Computed values

With r²SCAN, we obtain for Ba3FeWN5 (Pnma) a volumetric mass density of 5.78 g/cm3, a formation energy with respect to competing phases of 156 meV/atom and a cohesive energy of 5.05 eV per atom.
Calculations on TiTe3 (P21/m) with r2SCAN+rVV10 yield a G of 17 GPa and a tensile modulus of 43 GPa.
Calculations on a (12-31)-oriented surface of V3Se4 (P63/m) with r²SCAN yield a work function Φ of 5.03 eV.
Calculations on Mn2CrSbS6 (P-1) with r2SCAN+rVV10 yield an atomic volume of 20.1 Å^3/atom.
With GGA-PBEsol, we obtain for Co7BeSi3 (R3m) a compression modulus of 243 GPa.
With r2SCAN+U, we obtain for a (10-1)-oriented surface of CuNi2O3 (C2/m) a surface energy per unit area of 0.87 J m⁻².
Calculations on Ca3Zr2As3 (I4/mmm) with r²SCAN yield a volumetric mass density of 4.34 g/cm3, a cohesive energy of 4.44 eV per atom and a N(EF) of 0.559 per eV per atom.
With r²SCAN, we obtain for Ni5SbSe2 (I4/mmm) a compression modulus of 39 GPa.
Calculations on a (010)-oriented surface of CdSnAs2 (Pna21) with r2SCAN+rVV10 yield a surface energy per unit area of 0.61 J m⁻².
Calculations on TmCrGe (Amm2) with r²SCAN yield an atomic volume of 19.5 Å^3/atom.
Calculations on Sc2SnS4 (Cmc21) with r2SCAN+rVV10 yield a calculated smallest direct band-gap energy Eg,dir of 1.27 eV.
Calculations on ZrB (Cmcm) with r²SCAN yield a calculated energy gap of 0.00 eV. Experiment gives ZrB (cubic, Fm-3m) a band gap of 0 eV (a metal, no gap).
With r²SCAN, we obtain for a (01-12)-oriented surface of La2O3 (R-3c) an ionisation energy of 3.97 eV.
Calculations on wakefieldite (YVO4) with r²SCAN yield a ΔEf of -3.29 eV per atom.
With r²SCAN, we obtain for W2CuSn (P3) an atomic volume of 19.2 Å^3/atom.
Calculations on Ag2CdGeO4 (P4/nbm) with r²SCAN yield a volumetric mass density of 7.01 g/cm3, a formation energy with respect to competing phases of 138 meV/atom and a cohesive energy of 3.71 eV per atom.
Calculations on Ca2OSe (Pmmm) with r²SCAN yield a ΔEf of -2.71 eV per atom.
Calculations on Cu2WS7 (Cm) with r2SCAN+D4 yield a G of 11 GPa and a tensile modulus of 28 GPa.
With AFQMC on cohesion (against r2SCAN), we obtain for ordered Zr0.5Ti0.5O2 (P2/c) a change in cohesive energy on going from DFT to auxiliary-field QMC of -0.03 eV per atom.
Calculations on Co2In2ZrTeO10 (P21/c) with r2SCAN+U+rVV10 yield a calculated energy gap of 1.99 eV.
Calculations on CuGaGe2P4 (P-42c) (without spin polarization) with r2SCAN+rVV10 yield an atomic volume of 19.2 Å^3/atom.
With r²SCAN, we obtain for FePdAu2 (P4/mmm) a highest magnetic moment on any atom of 3.40 Bohr magnetons, a saturation magnetic polarisation Js of 0.00 T, a magnitude of the spin polarization at the Fermi level of 0.00 % and an E(lowest non-FM order) − E(FM) of -43 meV per magnetic atom.
Calculations on AuIrO4 (P42/m) with r²SCAN yield a ΔEf of -0.41 eV per atom.
With r2SCAN+U, we obtain for Na3CrO4 (Pmn21) a volumetric mass density of 2.63 g/cm3 and a formation energy with respect to competing phases of -15 meV/atom.
With r²SCAN, we obtain for Mn7Sn (Amm2) a compression modulus of 75 GPa.
With r²SCAN, we obtain for Cu2SiO3 (P1) a volumetric mass density of 4.48 g/cm3, a formation energy with respect to competing phases of 43 meV/atom and a cohesive energy of 5.22 eV per atom.
With r2SCAN+rVV10, we obtain for MgTaSbO6 (P3) a magnetization M of 0.00 μB per atom.
Calculations on a (10-1)-oriented surface of ScBe4C2N (P21/m) with r²SCAN yield a surface energy per unit area of 1.34 J m⁻².
Calculations on triclinic NiV2O6 with r2SCAN+U yield a ΔEf of -2.11 eV per atom.
With r²SCAN, we obtain for Fe7B3 (P63mc) a highest magnetic moment on any atom of 2.52 Bohr magnetons, a saturation magnetic polarisation Js of 1.97 T, a magnitude of the spin polarization at the Fermi level of 13 % and an E(lowest non-FM order) − E(FM) of 149 meV per magnetic atom.
Calculations on KCN (P1) with r2SCAN, harmonic yield a min. optical phonon freq. at Γ (DFT-r2SCAN, neg. if imag.) of 30 cm-1, a highest q = 0 phonon frequency from the analytic part of the r2SCAN dynamical matrix of 2173 cm-1, an ω_min at cell-doubling q-points (r2SCAN, negative if imaginary) of 14 cm-1 and a maximum phonon frequency (r2SCAN) of 2218 cm-1.
Calculations on CaV2O6 (C2/m) with r2SCAN+rVV10 yield a ΔEf of -2.86 eV per atom. In experiments on it, the formation enthalpy is -2335.5 kJ/mol (298 K).